First-principles data

Compound	Space group	Method	Calculated smallest direct band-gap energy E_g,dir [eV]	Calculated band gap including spin-orbit coupling [eV]
copper chromium tantalum oxide CuCrTaO₆	P4₂nm, No. 102	HSE06	1.39	1.39